Simulation summary

1. a single Ru adatom on one layer of pseudomorphic Co on Ru(0001): r²SCAN+rVV10 (remark: not checked against measurements; a lower site may have been missed; the adatom is metastable, as it's lower once it enters or rearranges the surface; it's partly embedded in the top layer; the program warned about an electronic state; functionals disagree on its spin; the added element's arrangement is assumed) adatom migration barrier for hopping in the most favourable direction 0.451 eV
2. isolated Ru adatom on Cu(111) covered with 0.25 ML of S: r²SCAN+rVV10 (remark: not checked against measurements; functionals disagree on its spin; the added element's arrangement is assumed) adatom migration barrier for hopping in the most favourable direction 0.624 eV
3. isolated Ru adatom on Mo(110) with 25% Ir in the top layer: RPBE (remark: not checked against measurements; the added element's arrangement is assumed) adatom migration barrier for hopping in the most favourable direction 0.812 eV
4. single W adatom on a (1×1) Mo bilayer on W(110): PBEsol (remark: not checked against measurements; the added element's arrangement is assumed) adatom migration barrier for hopping in the most favourable direction 0.749 eV